First-principles data

ωB97X-D3(BJ) gives the gas-phase protonolysis TS for SnCl₄ + (CH₃)₃CNH₂ → Sn((CH₃)₃CNH)Cl₃ + HCl (on the S = 0 spin surface) an interatomic distance R(H-Cl) of the incipient bond of 1.47 Å and a Mayer bond order of the incipient H···Cl bond of 0.68. ωB97X-D3(BJ) predicts that the transition state of the gas-phase protolysis Ti(N(CH3)2)2Cl2 + CH3OH → Ti(N(CH3)2)2(CH3O)Cl + HCl (on the S = 0 spin surface) has an interatomic distance R(H-Cl) of the incipient bond of 1.51 Å and a Mayer bond order of the incipient H···Cl bond of 0.58. ωB97X-D3(BJ) gives the reactant complex (RC) of the protolysis MoOCl₄(g) + CH₃CH₂OH(g) → MoO(CH₃CH₂O)Cl₃(g) + HCl(g) (multiplicity: singlet) a d(H–Cl) for the bond formed by the reaction of 2.65 Å and a MBO of the H–Cl bond that forms in the reaction of 0.00. ωB97X-D3(BJ) predicts that the TS of the protolysis VOCl₃(g) + N₂H₄(g) → VO(NH₂NH)Cl₂(g) + HCl(g) (on the S = 0 spin surface) has an interatomic distance R(H-Cl) of the incipient bond of 1.95 Å and a Mayer bond order of the incipient H···Cl bond of 0.27. ωB97X-D3(BJ) predicts that the transition state of the gas-phase protolysis GeCl4 + (CH3)2NNH2 → GeCl3NHN(CH3)2 + HCl (singlet path) has an interatomic distance R(H-Cl) of the incipient bond of 1.74 Å and a Mayer bond order of the incipient H···Cl bond of 0.41. ωB97X-D3(BJ) gives the TS of the protolysis IrCl₃(g) + N₂H₄(g) → Ir(NH₂NH)Cl₂(g) + HCl(g) (triplet channel, reaction step 2 of 2) a d(H–Cl) for the bond formed by the reaction of 1.67 Å and a MBO of the H–Cl bond that forms in the reaction of 0.47. ωB97X-D3(BJ) predicts that the reactant complex (RC) of NiCl₂ + (CH₃)₃CNH₂ → Ni((CH₃)₃CNH)Cl + HCl, a gas-phase protolysis (triplet electronic state) has a d(H–Cl) for the bond formed by the reaction of 2.88 Å and a MBO of the H–Cl bond that forms in the reaction of 0.03. ωB97X-D3(BJ) gives the transition state of the gas-phase reaction MoCl5 + SiH3OH → Mo(OSiH3)Cl4 + HCl (doublet path; second reactant: a molecular model of a lone silanol, in its smallest model; surface modeled: silica) an interatomic distance R(H-Cl) of the incipient bond of 1.48 Å and a Mayer bond order of the incipient H···Cl bond of 0.60.